Calculated properties

crystal  space group  case  functional  remark  result
ZrSnSe4  -  neutral missing Se atom (V_Se) (site 1 of 3) in a sheet, cell size N_atoms = 36  DFT (r2SCAN)  -  vertical distance between the top and bottom atoms 4.448 Å; mean outward NN displacement Δr around the defect 0.231 Å; largest host-atom relaxation distance 0.254 Å
Li2HOCl  P4mm  sheet, 1 layer  r²SCAN+D3(BJ)  -  vertical distance between the top and bottom atoms 2.996 Å; lattice parameter along the a axis 3.784 Å
ScSbSe2Te  -  neutral missing Se atom (V_Se) (next to 2 Sb and 1 Sc) in a sheet, cell size N_atoms = 30  DFT (r2SCAN)  -  vertical distance between the top and bottom atoms 6.954 Å; mean outward NN displacement Δr around the defect -0.019 Å; largest host-atom relaxation distance 0.289 Å
Bi2In3SbTe9  -  neutral missing Bi atom (V_Bi) in a sheet, cell size N_atoms = 30  DFT (r2SCAN)  -  vertical distance between the top and bottom atoms 7.419 Å; mean outward NN displacement Δr around the defect -0.491 Å; largest host-atom relaxation distance 2.710 Å
YbIn3  -  (111)-oriented slab, thickness ≈ 8 Å, Ga substituted for the outermost In  DFT (PBEsol)  doubtful  vertical distance between the top and bottom atoms 5.330 Å; nearest-neighbor distance between a substituted site and the rest of the film 2.955 Å
ordered GaTe0.375Se0.625  -  substitutional As impurity at the Se site (As_Se) (site 1 of 5) in a sheet, x_As = 6.67%  DFT (r2SCAN)  -  vertical distance between the top and bottom atoms 4.960 Å; ⟨d_NN⟩ (dopant site, 3-fold coordination) 2.445 Å; relative change in area per atom 0.505 %
Pd5SnSe2  -  neutral Se antisite on the Sn site (Se_Sn) in a sheet, cell size N_atoms = 32  DFT (r2SCAN)  -  vertical distance between the top and bottom atoms 6.907 Å; mean outward NN displacement Δr around the defect 0.017 Å; largest host-atom relaxation distance 0.094 Å
YZnPS  -  neutral P antisite on the S site (P_S) in a sheet, cell size N_atoms = 32  DFT (r2SCAN)  -  vertical distance between the top and bottom atoms 9.524 Å; mean outward NN displacement Δr around the defect 0.059 Å; largest host-atom relaxation distance 0.060 Å
PtTeCl2  -  neutral missing Pt atom (V_Pt) in a sheet, cell size N_atoms = 32  DFT (r2SCAN)  -  vertical distance between the top and bottom atoms 6.646 Å; mean outward NN displacement Δr around the defect 0.022 Å; largest host-atom relaxation distance 0.874 Å
NbCr2Se6  -  neutral missing Se atom (V_Se) (next to 2 Cr and 1 Nb) in a sheet, cell size N_atoms = 27  DFT (PBEsol)  -  vertical distance between the top and bottom atoms 3.346 Å; mean outward NN displacement Δr around the defect 0.211 Å; largest host-atom relaxation distance 0.332 Å
Mn2CoO6  -  neutral Co antisite on the Mn site (Co_Mn) in a sheet, cell size N_atoms = 27  hybrid DFT (HSE06)  not the ground state  vertical distance between the top and bottom atoms 1.875 Å; mean outward NN displacement Δr around the defect -0.021 Å; largest host-atom relaxation distance 0.027 Å
H2Cd2O3  -  neutral missing H atom (V_H) in a sheet, cell size N_atoms = 28  DFT (r2SCAN)  -  vertical distance between the top and bottom atoms 6.862 Å; mean outward NN displacement Δr around the defect 0.144 Å; largest host-atom relaxation distance 0.144 Å